orthorhombic Pr2MgSn4 [Pnma]
functional: DFT (PBEsol)
crystal density: 6.92 g/cc
density of states at the Fermi level: 0.35 per eV per atom

BAs [P63mc]
functional: DFT (r2SCAN)
crystal density: 5.21 g/cc
decomposition energy ΔEd (compound minus competing phases): 22 meV atom⁻¹
energy of cohesion: 4.63 eV per atom
experiment: BAs (zincblende, F-43m): density = 5.22 g/cm³ (300 K)

orthorhombic Ga5P3Se3 [Pmc2_1]
functional: r2SCAN+rVV10
crystal density: 4.63 g/cc
decomposition energy ΔEd (compound minus competing phases): 13 meV atom⁻¹
energy of cohesion: 3.67 eV per atom

rhombohedral Mg2Cu2Be15 [R-3m]
functional: DFT (r2SCAN)
crystal density: 2.81 g/cc
decomposition energy ΔEd (compound minus competing phases): 63 meV atom⁻¹
energy of cohesion: 3.58 eV per atom
density of states at the Fermi level: 0.29 per eV per atom